compound; functional; remark; highest zone-center phonon [cm⁻¹]
cubic tantalum carbide; PBEsol; without LO-TO splitting; 563